Computed values

1. MgAgCl3 (P21/m): HISS mean electron effective mass 0.40 m_e